crystal  symmetry  method  theoretical density [g/cm3]  avg. NN distance rNN [angstrom]
SiGe₃O₈  Pmmm  GGA-PBE  5.613  1.858